Simulation summary

Calculations on monoclinic Si₂Te (P2/c) (temperature: 300) with Boltzmann equation in r²SCAN+rVV10 yield a r2SCAN+vdW average phonon linewidth-to-frequency ratio at 300 K of 0.9 % and a ratio of coherence conductivity κc to total lattice thermal conductivity κL at 300 K (BTE with the r2SCAN functional) of 0.60 %.

With phonons alone in PBEsol, with the spins held in order, at 300 K, we obtain for TiNiSi-type MnCoSi a phonon-limited electron MFP at 300 K of 5.8 nm and a phonon-limited electrical resistivity at 300 K of 55.61 micro-ohm cm.